Within r2SCAN, Y5Co4Al3 (Pmc21) is found to have a largest atomic moment of 1.46 μB, a magnetisation of 0.00 T, a size of the spin polarisation at Fermi level of 0.00 % and a lead of parallel spins over the best other order of -56.6 meV per magnetic atom. Within r2SCAN, Na₂ZnO₂ (P2₁/c) is found to have a volume of 12.9 Å³ per atom. Rb₃As₂Cl₉ (P-3m1) was studied in HSE06, where its computed band gap equals 3.06 eV. Within G0W0 with spin-orbit coupling, ZnBe₃Se₄ (Pmn2₁) is found to have a computed band gap of 4.42 eV. Within HSE06, Tl₃NbS₄ (Fdd2) is found to have a computed least direct gap of 2.68 eV and a computed band gap with spin-orbit coupling of 2.49 eV. Experiment gives Tl3NbS4 (I-43m) an optical gap of 2.5 eV (optical transmittance edge). Li2CaMo6Se8 (P-1) was studied in r2SCAN, where its density equals 6.21 g/cm³, its energy above competing phases equals 43 meV/atom and its cohesive energy equals 4.39 eV/atom. Fe₄Co₃ (R-3m) was studied in r2SCAN, where its largest atomic moment equals 2.87 μB, its magnetisation equals 2.43 T, its size of the spin polarisation at Fermi level equals 42 % and its lead of parallel spins over the best other order equals 155 meV per magnetic atom. Ba₂ZnH₆ (P-3m1) was studied in r²SCAN+rVV10, where its bulk modulus equals 46 GPa. the YScS₃(121) surface (Pnma) was studied in r2SCAN, where its surface energy equals 0.73 J/m². Within r2SCAN, AuAsTeO₆ (C2) is found to have a volume of 14.5 Å³ per atom. L12 Ni₃Sn was studied in r2SCAN, where its shear modulus equals 86 GPa and its Young's modulus equals 223 GPa. Within r2SCAN, Cm₃NbO₇ (C222₁) is found to have a shear modulus of 72 GPa and a Young's modulus of 185 GPa.